{"compound": "Cu", "space_group": "Fm-3m, #225", "system": "Ti-P pair (Ti on Cu's site and P on Cu's site), cell with 108 lattice sites, actual separation 2.52 Å, nominal site separation 2.53 Å, 4 mutual host neighbours", "method": "r²SCAN", "change in the relaxation volume on pairing [Å³]": 0.2, "largest displacement of a host atom [Å]": 0.09, "Bader charge of Ti [e]": 1.39, "shortest Ti-Cu distance [Å]": 2.57, "displacement of Ti off the lattice site [Å]": 0.08, "Bader charge of P [e]": -0.69}